Simulation summary

According to MS0, a film, in (110) orientation, of In1 Pt1 Zn1 (approx. thickness 11 Å, Sn instead of the outermost In) has a near-Fermi-level density of states (DOS, window half-width ≈ 0.2 eV) of 0.402 states/eV per atom.
According to DFT-PBEsol, the (010) As3 B2 In2 Sb1 surface [Cm, #8] (5.6 Å slab) has a near-Fermi-level density of states (DOS, window half-width ≈ 0.2 eV) of 0.368 states/eV per atom.
At the r2SCAN+SOC level, the (110) Au1 Nb1 Zr2 surface [P4/mmm, #123] (7.3 Å slab) shows a near-Fermi-level density of states (DOS, window half-width ≈ 0.2 eV) of 1.209 states/eV per atom.
According to vdW-DF3-opt2, the (100) In8 Se1 surface [I4/mmm, #139] (11.3 Å slab) (remark: doubtful) has a near-Fermi-level density of states (DOS, window half-width ≈ 0.2 eV) of 0.466 states/eV per atom.
According to r2SCAN+D3(BJ), Cu1 In1 Sn1 [P4/nmm, #129] has a near-Fermi-level density of states (DOS, window half-width ≈ 0.2 eV) of 0.383 states/eV per atom.
At the DFT-HSE06 level, the (110) C1 N4 Ti5 surface [I4/mmm, #139] (8.4 Å slab) shows a near-Fermi-level density of states (DOS, window half-width ≈ 0.2 eV) of 0.284 states/eV per atom.
At the DFT-PBEsol level, the (10$\bar{1}$0) Fe2 Ni1 Pt1 surface [R$\bar{3}$m, #166] (6.0 Å slab) shows a near-Fermi-level density of states (DOS, window half-width ≈ 0.2 eV) of 1.051 states/eV per atom, a degree of spin polarisation around E$_{F}$ of -59.63 % and a maximum spin magnetic moment on a single atom of 2.999 Bohr magnetons.
At the DFT-HSE06 level, the (001) Ag4 Cu1 surface [C2/c, #15] (6.9 Å slab) shows a near-Fermi-level density of states (DOS, window half-width ≈ 0.2 eV) of 0.272 states/eV per atom.
At the DFT-PBEsol level, the (100) Se surface [Cmcm, #63] (12.4 Å slab) (remark: doubtful) shows a near-Fermi-level density of states (DOS, window half-width ≈ 0.2 eV) of 0.257 states/eV per atom.
According to OFR2, BaAg2Ge2 [I4/mmm] has a near-Fermi-level density of states (DOS, window half-width ≈ 0.2 eV) of 0.367 states/eV per atom.
At the DFT-PBEsol level, the (110) Al1 Cu1 Hf1 Ir1 surface [F$\bar{4}$3m, #216] (8.8 Å slab) shows a near-Fermi-level density of states (DOS, window half-width ≈ 0.2 eV) of 0.567 states/eV per atom.
According to mBEEF, the (010) Ag1 La2 Si1 surface [P2$_{1}$/m, #11] (4.4 Å slab) has a near-Fermi-level density of states (DOS, window half-width ≈ 0.2 eV) of 0.666 states/eV per atom.